formula & symmetry & case & theory & remark & result \\
\hline
Ni5PtRh2 & No. 139 & - & r2SCAN meta-GGA & doubtful: the cell and its end members may not have kept one structure & alloy formation enthalpy from the Pm-3m parent compounds Ni3Rh and Pt3Rh -13.47 meV/atom \\
Zr3TiBi2Sb2 & P3m1 & - & DFT (PBEsol) & - & formation energy -0.5 eV per atom \\
VNi & P21/m & - & MEAM (force field) & without LO-TO splitting & top zone-centre optical mode 345 cm⁻¹ \\
Ta2CuAs4 & No. 115 & on the lattice of Zr2CuAs4 & DFT-LDA & - & electronic density of states near the Fermi level (within about 0.2 eV) 0.440 states/eV per atom \\
ordered CuInS0.5Te0.5Se & No. 5 & - & DFT (PBEsol) & - & mean atomic volume 24 Å³ per atom \\
MgAuPd2 & No. 123 & - & PET-OMat-S (machine-learned potential) & - & formation energy -0.6 eV per atom \\
CuZn2BS4 & No. 82 & - & HSEsol & - & K0 100 GPa \\
Ti4CN3 & No. 47 & - & LAK & - & calculated E_gap 0.0 eV \\